Computed values

compound & system & method & remark & initial-state Ga 1s binding-energy shift (relative to its element's mean in the defect-free film) [eV] & initial-state Ga 1s binding-energy shift (relative to the same atom without the defect) [eV] \\
\hline
a-In-Ga-O (cation ratio In:Ga = 1:5) & Ga atom (neighbours O at 1.81, 1.82, 1.89 and 1.95 Å; nearest metal In at 3.16 Å; 2.56 Å from the defect) at interstitial H (charge +1; as a hydroxyl; nearest metals Ga at 2.4 Å, Ga at 2.5 Å, Ga at 2.6 Å, In at 2.8 Å and Ga at 2.8 Å) & r2SCAN & not checked against measurements; a learned potential made the glass; without the cell's charged background, about 0.2 eV higher per unit of positive charge; with the core hole its sign may differ & 0.36 & 0.59 \\
amorphous mixed oxide of indium, gallium and zinc in the atomic proportions 1:4:1 & Ga atom (with a share of the trapped electrons; neighbours O at 1.91, 1.95 and 1.95 Å; nearest metal Ga at 2.48 Å; 4.45 Å from the defect) at an O vacancy holding one H (charge -1; as H on metal; the missing O was bonded to 1 In and 3 Ga; nearest metals Ga at 1.8 Å, Ga at 2.0 Å, In at 2.5 Å, Ga at 2.5 Å and Ga at 3.1 Å) & r2SCAN & not checked against measurements; a learned potential made the glass; metals trap two of the electrons, and in HSE06 such forms are almost never as stable as charge +1; without the cell's charged background, about 0.2 eV higher per unit of positive charge; with the core hole its sign may differ & -0.20 & -0.59 \\
a-In-Ga-O (cation ratio In:Ga = 1:2) & Ga atom (neighbours O at 1.80, 1.85 and 1.90 Å; H at 1.66 Å; nearest metal Ga at 3.07 Å; 1.66 Å from the defect) at an O vacancy holding one H (charge +1; as H on metal; the missing O was bonded to 1 In and 2 Ga; nearest metals Ga at 1.7 Å, In at 2.2 Å, Ga at 2.4 Å, In at 3.2 Å and Ga at 3.6 Å) & r2SCAN & not checked against measurements; a learned potential made the glass; without the cell's charged background, about 0.2 eV higher per unit of positive charge; with the core hole its sign may differ & 0.60 & 0.70 \\